Calculated properties

- germanium(II) sulfide, neutral point defect Va_S in a sheet, 32-atom cell, Ge-rich: r2SCAN meta-GGA E_form 2.07 eV
- chromium disulfide in R3m, freestanding sheet, 3 layers: r2SCAN+D3(BJ) (remark: doubtful) VBM depth below vacuum 5.73 eV
- BaPtNiAl5 in Imm2, (100) surface plane, 8.2 Å film: HSE06 hybrid DFT work function φ 3.76 eV
- Ta2WGe3Si3 in C2, (001) surface plane, 19.8 Å film: r2SCAN meta-GGA γ_surf 1.93 J/m2
- RbKZn2P2 in P-3m1: MACE-MPA-0+D3(BJ) (machine-learned potential) volume 25.1 Å3/atom
- TiAuAl in P-6m2: r2SCAN meta-GGA E_form -0.51 eV/atom
- Ta8Cr in I4/mmm, (110) surface plane, 6.9 Å film: GGA-PBEsol N(E) within ~0.2 eV of EF 1.294 states/eV per atom
- HfRhAl in Pnma, (100) surface plane, 12.6 Å film: r2SCAN+SOC (remark: doubtful: it includes the strain energy of another functional's geometry) γ_surf 2.04 J/m2
- CoPd3Ni3 in R3m, (11-20) surface plane, 6.5 Å film: MACE-MPA-0 (machine-learned potential) γ_surf 1.77 J/m2
- Nb2WMo6 in C2/m, (100) surface plane, 12.1 Å film: r2SCAN meta-GGA N(E) within ~0.2 eV of EF 0.637 states/eV per atom
- BaCu2Al in P6_3/mmc, (10-10) surface plane, 3.7 Å film: HSE06 hybrid DFT (remark: doubtful) work function φ 3.45 eV
- GaAl3As2PBi in Cm: HSE06 hybrid DFT average distance from P to its 4 nearest neighbors 2.425 Å, average distance from As to its 4 nearest neighbors 2.489 Å